hydroxylated (-111) facet of m-HfO2 bearing 2.3 terminal and 2.3 bridging OH groups plus 2.3 adsorbed H2O per nm², surface O atom (bonded to Hf, and to C of the adsorbate; accepting an H bond from O; 0.2 Å above the adsorbate-free surface's top heavy atom) beside reacted hexafluorobutadiene (split into F (on Hf) and C4F5 (on O)), 0.76 nm⁻² coverage by r²SCAN on r²SCAN+rVV10 geometries (remark: other products may be lower) -> Bader charge on O in the ground state -1.27 e, Bader charge of O with the core hole (hole charge included) -0.74 e